SiO2 on 4H-SiC(11-20), C atom (bonded to 4 Si at 1.83 to 1.90 Å; 3.1 Å from the defect's centre; 2.2 Å into the 4H-SiC from the interface) at Si on C's site (charge 0; 3.7 Å into the 4H-SiC from the interface) in a stack; HSE06 ΔSCF (remark: atoms' shifts narrowly missed their lab check; one small model of the interface); core-level C 1s binding-energy shift (relative to the mean line inside the 4H-SiC without the defect) -0.01 eV
amorphous Ta2O5 with 4.7 OH per nm², C atom (in C9H17N2Zr; bonded to H, 2 C and Zr; one of 5 alike) of the adsorbed product of the step O-H* + ZrCp(NMe2)3 → O-Zr(C5H5)(NMe2)2* + HNMe2, coverage 0.79 per nm²; r2SCAN ΔSCF on r2SCAN+rVV10 geometries (remark: not checked against measurements; one small patch, and a learned potential made the glass; the surface is metastable, as it has a lower form; the product may have lower forms); core-level C 1s binding-energy shift (relative to C bonded to H, 2 C and Zr in gaseous ZrCp(NMe2)3) -0.26 eV; initial-state part of the C 1s shift (relative to C bonded to H, 2 C and Zr in gaseous ZrCp(NMe2)3) 0.59 eV; final-state (screening) part of the C 1s shift (relative to C bonded to H, 2 C and Zr in gaseous ZrCp(NMe2)3) -0.85 eV
clean (110)-oriented GaAs surface, C atom (bonded to H and 2 C; C-C 1.38 to 1.41 Å) of intact adsorbed Pt(MeCp)Me3, θ = 0.74 nm⁻²; PBEsol ΔSCF on r2SCAN+rVV10 geometries (remark: not checked against measurements; partly dissociated, with a bond stretched by over 18%); core-level C 1s binding-energy shift (relative to C bonded to H, 2 C and Pt in gaseous Pt(MeCp)Me3, 1.43, 1.43 and 2.33 Å from its heavy neighbours) -1.22 eV
h-BN (space group #194), carbon–oxygen defect pair (C(B)–O(N)), at the measured lattice, charge 0, atom: C with 2 N at 1.40 Å, part of the defect; PBEsol ΔSCF on r2SCAN geometries (remark: such values missed their lab check); core-level C 1s binding-energy shift (relative to C on N's site at charge -1) 5.54 eV